{"compound": "GeBrF", "space_group": "No. 19", "system": "gap: HSE06", "method": "the Bethe-Salpeter equation (on r2SCAN's bands)", "binding energy of the lowest singlet exciton by the Bethe-Salpeter equation [eV]": 0.498, "height of the first bright exciton above the lowest singlet [meV]": 0.000, "separation of the lowest singlet from the first that isn't dark [meV]": 0.000, "total oscillator strength of the first bright exciton [per nm³]": 0.67, "best-polarised oscillator strength of the first bright exciton [per nm³]": 2.0, "height of the lowest singlet exciton above the lowest triplet [meV]": 690.0}
{"compound": "Rb2H(OH)", "space_group": "No. 8", "method": "the Bethe-Salpeter equation (on r2SCAN's bands)", "binding energy of the lowest singlet exciton by the Bethe-Salpeter equation [eV]": 1.239, "height of the first bright exciton above the lowest singlet [meV]": 0.000, "separation of the lowest singlet from the first that isn't dark [meV]": 0.000, "total oscillator strength of the first bright exciton [per nm³]": 2.07, "best-polarised oscillator strength of the first bright exciton [per nm³]": 6.2, "height of the lowest singlet exciton above the lowest triplet [meV]": 462.4}